Computed values

When the recoil ejection of OH from the surface of hydroxylated α-Al2O3(0001), with 5.1 terminal OH and 5.1 bridging OH per nm² (6.835 eV center-of-mass recoil of OH along the outward normal, with its O atom 0.61 Å below the highest atom and 1 O-Al bond to the substrate, cell area 1.37 nm², T = 0 K, one trajectory) is calculated with r2SCAN molecular dynamics, the maximum magnitude of the restoring force acting on the outgoing OH is 4.29 eV/Å, the vertical displacement of OH at maximum force is 0.53 angstrom, the ejection angle from the surface normal as the OH clears the surface is 1 deg, the in-plane centre-of-mass kinetic energy of the OH group as it comes free is 0.00 eV, the rovibrational kinetic energy of OH as it clears the surface is 0.01 eV and the total kinetic energy of the slab atoms at the moment the OH comes clear is 0.28 eV.